Computed values

[r2SCAN+U] sodium manganese plutonium oxide (Na₃Mn₂PuO₆) (space group #12): effective mass of electrons along the crystallographic b axis = 23 m_e, electron effective mass along [100] = 48 m_e
[r2SCAN+rVV10] C₁₅H₁₆O₃S (space group #7): effective mass of electrons along the crystallographic b axis = 1.3 m_e, electron effective mass along [001] = 9.1 m_e
[r2SCAN+rVV10] RbTaSiS₅ (space group #2): electron effective mass at 4° from the a axis = 0.17 m_e, conduction-band effective mass 18° off the ac-plane normal = 0.91 m_e
[r2SCAN+rVV10] CsNaPH (space group #156): electron effective mass in the ab plane = 0.33 m_e, electron effective mass along [001] = 0.52 m_e
[r2SCAN+rVV10] C9H18N4O2 (space group P-1): electron mass 7° off the [11̄0] direction = 2.6 m_e, electron mass 18° off the [110] direction = 4.5 m_e, effective electron mass at 8° to the c direction = 17 m_e
[r2SCAN meta-GGA] Na2SiN2 (space group Ibam): electron effective mass along [001] = 0.34 m_e, electron effective mass along [100] = 0.40 m_e, effective mass of electrons along the crystallographic b axis = 0.47 m_e
[r2SCAN+rVV10] C₂₂H₁₈CuEr₂N₂O₁₈ (space group #2): effective mass of electrons along the crystallographic b axis = 20 m_e
[r2SCAN meta-GGA] CaPH (space group #11): effective electron mass at 6° to the ab-plane normal = 0.26 m_e, effective mass of electrons along the crystallographic b axis = 0.54 m_e, electron effective mass at 6° from the a axis = 0.73 m_e
[r2SCAN+rVV10] potassium scandium antimonide (K₃ScSb₂) (space group #72): electron effective mass along [001] = 1.3 m_e, effective mass of electrons along the crystallographic b axis = 2.3 m_e, electron effective mass along [100] = 5.6 m_e
[r2SCAN meta-GGA] sodium tungsten oxide (Na₂W₂O₇) (space group #36): electron effective mass along [100] = 0.87 m_e, electron effective mass along [001] = 3.5 m_e, effective mass of electrons along the crystallographic b axis = 12 m_e
[r2SCAN meta-GGA] Cu₂FeGeS₄ (space group #121): electron effective mass in the ab plane = 5.0 m_e, electron effective mass along [001] = 2.5 m_e
[r2SCAN+U] NiCoGeO₄ (space group #74): effective mass of electrons along the crystallographic b axis = 0.36 m_e, electron effective mass along [100] = 0.36 m_e, electron effective mass along [001] = 0.37 m_e
[r2SCAN+U] CaCrP₂O₇ (space group #2): effective mass of electrons along the crystallographic b axis = 1.6 m_e
[r2SCAN meta-GGA] α-NaVO₃: electron effective mass along [001] = 6.2 m_e, effective mass of electrons along the crystallographic b axis = 48 m_e
[r2SCAN meta-GGA] strontium yttrium gallium sulfide (SrYGaS₄) (space group #11): electron mass 10° off the [101̄] direction = 0.47 m_e, effective mass of electrons along the crystallographic b axis = 0.59 m_e, electron mass 3° off the [101] direction = 0.68 m_e
[r2SCAN meta-GGA] SrAsH (space group P21/m): effective electron mass at 7° to the ab-plane normal = 0.26 m_e, effective mass of electrons along the crystallographic b axis = 0.49 m_e, electron effective mass at 7° from the a axis = 0.71 m_e